PbSn2ZnTe4 in P4mm by optB88-vdW => theoretical VBM–CBM gap 0.0 eV
Mn2Fe3Pt2Pd in Pmm2 by HSE06 (remark: not the ground state) => magnetic moment 2.5 μ_B/atom
AlB₃N₃As in Pm by rev-vdW-DF2 => E_f -0.6 eV atom⁻¹
Ni7Pb in P-6m2 by PBEsol => average DOS within approximately ±0.2 eV of the Fermi level 1.613 states/eV per atom, DOS spin polarization near E_F -62.10 %, highest spin moment of any atom 0.579 Bohr magnetons, magnetocrystalline anisotropy energy (positive for an easy axis) 0.019 meV per atom, E_MCA/V (easy axis positive) 0.255 MJ/m³, orbital magnetic moment of the most magnetic element 0.035 Bohr magnetons
Bi₂PS₂ in C2/m by PBEsol => mean atomic volume 24 A^3/atom
Cr2TiTe2Se2 in Cm, -1% uniaxial strain along [100] by r2SCAN => average DOS within approximately ±0.2 eV of the Fermi level 0.314 states/eV per atom, DOS spin polarization near E_F 48.18 %, highest spin moment of any atom 3.220 Bohr magnetons
CoNbSi in F-43m by PBEsol => bulk modulus K 210 GPa
Ti₂VS₂Se₄ in P3m1, fixed TaTi₂S₂Se₄ cell by r2SCAN+D3(BJ) => average nearest-neighbor distance 2.511 Å, average V-site bond length (6 nearest neighbors) 2.433 Å